Computed values

Ge₇C (No. 8) (on the lattice of Si7C) was studied in HSE06 hybrid DFT, where its near-Fermi-level density of states (DOS, window half-width ≈ 0.2 eV) equals 0.064 states/eV per atom.

Within r2SCAN meta-GGA, intermetallic Zr₂MnFeRu₄ (No. 139) is found to have a near-Fermi-level density of states (DOS, window half-width ≈ 0.2 eV) of 0.577 states/eV per atom, a spin polarization near EF of 61.68 % and a largest local spin magnetic moment μ_spin of 3.767 μ_B.

Within MS2, intermetallic LaPdGaSn (No. 160) (on the lattice of LaPdGaAl) is found to have a near-Fermi-level density of states (DOS, window half-width ≈ 0.2 eV) of 0.508 states/eV per atom and a ⟨vF⟩ of 5.087 10⁵ m/s.

Sn3Si6C (Imm2) was studied in AM05, where its near-Fermi-level density of states (DOS, window half-width ≈ 0.2 eV) equals 0.131 states/eV per atom.